With r2SCAN+SOC, we obtain for Ti6AgGe (P-6m2) an energy of formation of -0.18 eV per atom.
Calculations on MgZn2S2Te (P3m1) with DFT-HSE06 yield a theoretical band gap of 1.50 eV.
With DFT-PBEsol, we obtain for LuSbO4 (C2/m) a lowest optical phonon at the zone centre (negative if imaginary) of 78.18 cm⁻¹, a mean electronic relative permittivity of 3.833 and a long-wavelength refractive index (mean over directions) of 1.958.
With DFT-HSE06, we obtain for Cd5ZnSe3Te3 (P3m1) (remark: doubtful: it includes the strain energy of another functional's geometry) an energy of formation of -0.66 eV per atom.
Calculations on NiGe (P213) with PET-OMAD-S (machine-learned potential) yield a lowest optical phonon at the zone centre (negative if imaginary) of 86.94 cm⁻¹.
Calculations on SrHfO3 (R-3) (+2% biaxial strain in the (0001) plane, other dimensions held) with DFT-PBEsol yield an energy relative to the unstrained cell of 12.64 meV/atom and a mean in-plane stress, positive in tension of 6.683 GPa.
With SevenNet-l3i5 (machine-learned potential), we obtain for CdGeIn4O8 (R3m) an energy of formation of -1.39 eV per atom.
Calculations on MgAl2TiO6 (R3) (uniaxially strained by -3.6% along [0001]) with DD-RSH-CAM yield a theoretical band gap of 7.02 eV.
With PET-OMat-S (machine-learned potential), we obtain for Lu2HfIr3Co3In3 (Imm2) (remark: not the ground state) a volume of 16.9 Å³ per atom.
Calculations on AgSbF6 (R-3) with DFT-PBEsol yield a lowest optical phonon at the zone centre (negative if imaginary) of 50.03 cm⁻¹.
Calculations on MgScCu2 (Fm-3m) with DFT (LDA) (remark: doubtful: it includes the strain energy of another functional's geometry) yield an energy of formation of -0.21 eV per atom.
Calculations on Fr2Na3I5 (C2/m) with DFT-r2SCAN yield a volume of 45.0 Å³ per atom.
With DFT-PBEsol, we obtain for CsK2As (Fm-3m) a volume of 34.6 Å³ per atom.
Calculations on ScPdCuZn (F-43m) with MACE-MPA-0 (machine-learned potential) yield a volume of 15.7 Å³ per atom.
With LDA (VWN), we obtain for AuSn2In (I4/mmm) (remark: doubtful) a mean Fermi velocity of 10.76 10⁵ m/s.
With DFT-PBEsol, we obtain for Y4As3Sb (Cmmm) (fixed Sc4As3Sb cell) a mean distance to the nearest neighbour of 2.727 Å and a mean distance from the Y site to its 6 nearest neighbours of 2.759 Å.